DFT results

YTaSe₄ in C2/c was studied in GGA-PBEsol, where its volume per atom equals 23.9 A^3/atom.